Simulation summary

| formula | system | functional | remark | quadrupole coupling C_Q of ⁷¹Ga [MHz] |
|---|---|---|---|---|
| a-In-Ga-O (cation ratio In:Ga = 1:2) | Ga atom (bonded to 6 O; 3.65 Å from the defect) at interstitial H (charge -1; as a hydroxyl; nearest metals Ga at 2.4 Å, Ga at 2.6 Å, In at 2.6 Å, Ga at 2.7 Å and In at 3.0 Å) | HSE06 on r2SCAN geometries | such values missed their lab check; a learned potential made the glass; metals trap two of the electrons, and in HSE06 such forms are almost never as stable as charge +1; the sign means little, as η is near 1 | 8.4 |